Computed values

Task: estimate the HSE06+D3 result for NdSb3Te6 (R-3m) (remark: 4f moments left out).
Answer: net magnetic moment 0.00 μB/atom

Q: What does r2SCAN give for U₃Co₂Si₇ (Cmmm, orthorhombic)?
A: The net magnetic moment is 0.00 μB/atom.

Task: estimate the r²SCAN+rVV10 result for Cu₂ZnSnS₄ (copper zinc tin sulphide) (I-4, tetragonal).
Answer: net magnetic moment 0.00 μB/atom

Q: What does r2SCAN give for Ba₃Al₂P₄ (C2/c, monoclinic)?
A: The net magnetic moment is 0.00 μB/atom.

Q: What does r2SCAN give for TaCuAl (Amm2, orthorhombic)?
A: The net magnetic moment is 0.00 μB/atom.

Task: estimate the r²SCAN+rVV10 result for YSc(BO3)2 (R-3).
Answer: net magnetic moment 0.00 μB/atom

Q: What does r2SCAN give for TiMoC₂ (R-3m, rhombohedral)?
A: The net magnetic moment is 0.00 μB/atom.

Q: What does r2SCAN give for Fe₂MoAl (Fm-3m, cubic)?
A: The net magnetic moment is 0.00 μB/atom.

Q: What does r²SCAN+D4 give for tolovkite (IrSbS) (P213)?
A: The net magnetic moment is 0.00 μB/atom.

Q: What does r²SCAN+rVV10 give for Nd₅AlTe₄ (I4/m, tetragonal) (remark: 4f moments left out)?
A: The net magnetic moment is 0.00 μB/atom.

Task: estimate the r²SCAN+rVV10 result for Ca₃Bi₄ (Cmcm, orthorhombic).
Answer: net magnetic moment 0.00 μB/atom

Q: What does r2SCAN give for cubic perovskite strontium chromite?
A: The net magnetic moment is 0.00 μB/atom.

Task: estimate the r2SCAN result for Lu₂Te₃ (lutetium sesquitelluride) (Fddd, orthorhombic).
Answer: net magnetic moment 0.00 μB/atom

Task: estimate the r2SCAN result for Zr3PtC (Cmcm).
Answer: net magnetic moment 0.00 μB/atom

Task: estimate the PBE0 result for ordered SrHf₀.₇₅Ti₀.₂₅O₃ (P-1, triclinic).
Answer: net magnetic moment 0.00 μB/atom

Q: What does r2SCAN give for SrLaEuNbO₆ (P-1, triclinic)?
A: The net magnetic moment is 0.00 μB/atom.